Simulation summary

formula & system & method & remark & Pt 4f7/2 BE (vs. E_F, one-point calibration to experiment) [eV] & XPS chemical shift of Pt 4f7/2 from the substrate component [eV] & ΔBE_initial(Pt 4f7/2) vs. substrate peak [eV] & final-state term of ΔE_B(Pt 4f7/2) relative to the substrate peak [eV] \\
\hline
bare Pt(111) surface & surface Pt atom (bonded to 9 Pt, and to Mo of the adsorbate; 0.1 Å above the adsorbate-free surface's top heavy atom) beside the adsorbed product of the step MoO2Cl2 → MoO2Cl* + Cl*, θ = 0.94 nm⁻² & r2SCAN ΔSCF on r2SCAN+rVV10 geometries & its lab check passed, but had no case like this; the program warned about the relaxation's electronic state; the product may have lower forms & 71.58 & 0.52 & 0.16 & 0.36 \\